As$_{2}$TeO$_{6}$ (Cmce) by DFT (PBEsol) => conduction-band effective mass 0.52 m0
FeSbTe (P21/c), +1.5% uniaxial strain along [100] by HSE06 hybrid DFT (remark: doubtful) => conduction-band effective mass 0.95 m0
Ba$_{6}$TiO$_{8}$ (Fm$\bar{3}$m) by r2SCAN meta-GGA => conduction-band effective mass 0.65 m0
wadsleyite-type Zn$_{2}$SiO$_{4}$, (100) in-plane biaxial strain of -2.4% by r2SCAN meta-GGA => conduction-band effective mass 0.33 m0
Na$_{5}$CuAs$_{2}$ (R$\bar{3}$m) by r2SCAN meta-GGA => conduction-band effective mass 0.18 m0
Ba$_{3}$PbO$_{5}$ (P$\bar{4}$3m) by MS2 => conduction-band effective mass 0.49 m0
Be$_{3}$N$_{2}$ (P6$_{3}$/mmc), (0001) in-plane biaxial strain of -1.5% by r2SCAN meta-GGA => conduction-band effective mass 0.35 m0
SiIBr$_{2}$ (C2/m), lattice fixed to that of GeIBr$_{2}$ by rev-vdW-DF2 (remark: doubtful) => conduction-band effective mass 1.10 m0